Simulation summary

According to r²SCAN+rVV10, a film of cubic Na₂Se(111) on rhombohedral KPrS₂(0001) has an ideal work of separation (W_sep) of 0.604 J/m2, a closest atomic contact across the interface of 2.90 angstrom and an interfacial dipole of 2.47 eV.
At the r²SCAN+rVV10 level, a film of cubic SrF₂(110) on tetragonal Bi₂O₂Se(103), lattice match 2 shows an ideal work of separation (W_sep) of 0.693 J/m2, a closest atomic contact across the interface of 2.42 angstrom and an interfacial dipole of -1.12 eV.
At the r²SCAN+rVV10 level, Fm-3m SrF2(111) on P4/nmm NdOCl(001), fit 2 shows an ideal work of separation (W_sep) of 0.211 J/m2, a closest atomic contact across the interface of 2.97 angstrom and an interfacial dipole of 0.240 eV.
According to r²SCAN+rVV10, the Ni(001)–VN(110) interface has a separation work of 3.94 J/m2, an adhesion energy Wad (capped at twice the metal's surface energy) of 3.94 J/m2, an equilibrium wetting angle θeq of 69.4 deg and an interface spacing of 1.69 angstrom.
According to r²SCAN+rVV10, a film of cubic TiW(111) [bcc (111)] on cubic CdF₂(111) (remark: this method failed a lab check: work of separation) has an ideal work of separation (W_sep) of 2.45 J/m2.
At the r²SCAN+rVV10 level, the Pt(001)–MgO(110) interface (remark: this method failed a lab check: a work of adhesion's change between two substrates) shows a separation work of 2.05 J/m2, an adhesion energy Wad (capped at twice the metal's surface energy) of 2.05 J/m2 and an equilibrium wetting angle θeq of 100 deg. Experiment gives Pt on MgO a work of adhesion of 1.51 J/m² ((100) face, solid metal particles, ultrahigh vacuum, GISAXS particle shape).
At the r²SCAN+rVV10 level, a film of cubic LuS(100) on orthorhombic Ni₃B(011) shows an ideal work of separation (W_sep) of 2.92 J/m2, a closest atomic contact across the interface of 2.41 angstrom and a work function of LuS minus that of Ni₃B of -2.35 eV.
At the r²SCAN+rVV10 level, a two-layer HfNCl slab shows a work of adhesion (Wad) of 0.248 J/m2, an in-plane interlayer spring constant per unit area (k∥) of 11.3 GPa/nm and a vdW gap between facing atomic planes of 3.02 angstrom.